Computed values

CO on O-capped TiN(111), one full O layer on the next layer's N sites, coverage 1.08 per nm², intact / r2SCAN+rVV10 (remark: an idealized termination) / minimum nonbonded C(ads)···Ti(surf) distance 3.78 Å / largest C-O bond length change upon adsorption 0.000 Å